First-principles data

PHS2 (Pna21); r2SCAN+rVV10; nearest neighbours (H–S): 1.35 Å; nearest neighbours (P–S): 2.13 Å
orthorhombic ZnCrTiS$_4$ (Imma, No. 74); r2SCAN meta-GGA; nearest neighbours (Zn–S): 2.31 Å; nearest neighbours (Cr–S): 2.43 Å; nearest neighbours (Ti–S): 2.47 Å
tetragonal Ac$_3$CrN$_5$ (I4/mcm, No. 140); r2SCAN meta-GGA; nearest neighbours (Cr–N): 1.73 Å; nearest neighbours (Ac–N): 2.63 Å
C14H13N3O7Zn (P-1); r2SCAN+rVV10; nearest neighbours (H–O): 0.97 Å; nearest neighbours (H–C): 1.08 Å; nearest neighbours (N–O): 1.23 Å; nearest neighbours (C–O): 1.24 Å; nearest neighbours (N–C): 1.28 Å; nearest neighbours (C–C): 1.38 Å
Ti3NbMn4 (Pmmm); r2SCAN meta-GGA; nearest neighbours (Ti–Mn): 2.59 Å; nearest neighbours (Nb–Mn): 2.61 Å
triclinic TlFe$_2$SnCl$_8$ (P1, No. 1); r2SCAN+U+rVV10; nearest neighbours (Fe–Cl): 2.18 Å; nearest neighbours (Sn–Cl): 2.56 Å; nearest neighbours (Tl–Cl): 3.13 Å
monoclinic Rb$_2$NaTlBr$_4$ (P2/m, No. 10); r2SCAN+rVV10; nearest neighbours (Na–Br): 3.08 Å; nearest neighbours (Tl–Br): 3.27 Å; nearest neighbours (Rb–Br): 3.32 Å
monoclinic Na$_4$MgGe$_2$Se$_6$ (C2, No. 5); r2SCAN meta-GGA; nearest neighbours (Ge–Se): 2.35 Å; nearest neighbours (Mg–Se): 2.77 Å; nearest neighbours (Na–Se): 2.94 Å
LiPb2InBr6 (R3); r2SCAN+rVV10; nearest neighbours (Li–Br): 2.75 Å; nearest neighbours (Pb–Br): 2.98 Å; nearest neighbours (In–Br): 3.12 Å
orthorhombic Pd$_4$PtSn (Cmmm, No. 65); r2SCAN meta-GGA; nearest neighbours (Pd–Pd): 2.78 Å; nearest neighbours (Pd–Pt): 2.78 Å; nearest neighbours (Pd–Sn): 2.78 Å
orthorhombic Fe$_3$Pt$_4$Zn (Pmmm, No. 47); r2SCAN meta-GGA; nearest neighbours (Fe–Pt): 2.65 Å; nearest neighbours (Pt–Zn): 2.67 Å
monoclinic Ba$_3$BiSb (P2$_1$/c, No. 14); r2SCAN+rVV10; nearest neighbours (Ba–Sb): 3.36 Å; nearest neighbours (Ba–Bi): 3.55 Å
monoclinic LiVMoO$_4$Cl (P2$_1$/m, No. 11); r2SCAN+U; nearest neighbours (Mo–O): 1.75 Å; nearest neighbours (V–O): 2.02 Å; nearest neighbours (Li–O): 2.07 Å; nearest neighbours (V–Cl): 2.50 Å
hexagonal Ca$_2$VIr$_3$ (P6$_3$/mmc, No. 194); r2SCAN meta-GGA; nearest neighbours (V–Ir): 2.56 Å; nearest neighbours (Ca–Ca): 2.87 Å
α-lithium alanate (P2$_1$/c, No. 14); r2SCAN meta-GGA; nearest neighbours (Al–H): 1.61 Å; nearest neighbours (Li–H): 1.85 Å
orthorhombic FeVO$_4$ (iron orthovanadate) (Imma, No. 74); r2SCAN+U; nearest neighbours (V–O): 1.68 Å; nearest neighbours (Fe–O): 1.99 Å
Y2Au2Zn (P4/mbm); r2SCAN meta-GGA; nearest neighbours (Au–Au): 2.87 Å; nearest neighbours (Y–Au): 2.87 Å; nearest neighbours (Au–Zn): 3.01 Å
tetragonal HfIr$_4$Al$_3$ (P4/mmm, No. 123); r2SCAN meta-GGA; nearest neighbours (Ir–Al): 2.61 Å; nearest neighbours (Hf–Ir): 2.74 Å
tetragonal GeBSe$_4$ (I4$_1$/a, No. 88); r2SCAN+rVV10; nearest neighbours (B–Se): 2.08 Å; nearest neighbours (Ge–Se): 2.36 Å
orthorhombic GdMnGe (Pnma, No. 62); r2SCAN meta-GGA; nearest neighbours (Mn–Ge): 2.61 Å; nearest neighbours (Gd–Ge): 3.03 Å
SnO (Pbcm); r2SCAN+rVV10; nearest neighbours (Sn–O): 2.13 Å
tetragonal SrRu$_4$Sn$_6$ (I-42m, No. 121); r2SCAN meta-GGA; nearest neighbours (Ru–Sn): 2.58 Å; nearest neighbours (Sr–Sn): 3.40 Å
monoclinic HfNbAu$_6$ (C2/m, No. 12); r2SCAN meta-GGA; nearest neighbours (Au–Au): 2.85 Å; nearest neighbours (Nb–Au): 2.85 Å; nearest neighbours (Hf–Au): 2.87 Å
cubic Cs$_2$PbZnCl$_6$ (Fm-3m, No. 225); r2SCAN+rVV10; nearest neighbours (Zn–Cl): 2.45 Å; nearest neighbours (Pb–Cl): 2.82 Å; nearest neighbours (Cs–Cl): 3.73 Å